Computed values

* TaTi2SiC4 (P3m1), -2.4% uniaxial strain along [0001]: DFT (r2SCAN) lowest zone-centre optic mode frequency (negative when imaginary) 85.99 cm^-1
* CoAl2 (P4/mmm): SG4 calculated band gap E<sub>g</sub> 0.00 eV
* Ca<sub>2</sub>STe (#123): hybrid DFT (HSE06) density 3.539 g/cc, mean NN distance 3.041 Å, a-axis lattice constant 4.301 Å, lattice parameter c 6.083 Å, mean bond length between the Ca site and its 6 nearest neighbours 3.041 Å
* intermetallic W<sub>3</sub>Ta (#223): revTPSS N(E) within ~0.2 eV of E<sub>F</sub> 0.719 states/eV per atom
* magnesium cadmium zinc telluride Mg<sub>2</sub>CdZn<sub>2</sub>Te<sub>5</sub> (#119): r²SCAN+rVV10 (remark: doubtful: it includes the strain energy of another functional's geometry) E<sub>form</sub> -0.71 eV/atom
* calcium lanthanum gallium silicide CaLaGaSi (#38): DFT (r2SCAN) N(E) within ~0.2 eV of E<sub>F</sub> 0.376 states/eV per atom, average band velocity magnitude at E<sub>F</sub> 3.337 10⁵ m/s, unscreened plasma energy averaged over polarisation directions 2.211 eV, directionally averaged resistivity–mean free path product 39.02 10⁻¹⁶ Ω m²
* Ta<sub>2</sub>SiGe<sub>3</sub> (#8): DFT (r2SCAN) mean atomic volume 15.7 Å³/atom
* Zr<sub>2</sub>GeSiO<sub>8</sub> (#12): SevenNet-0+D3(BJ) (machine-learned potential) mean atomic volume 10.8 Å³/atom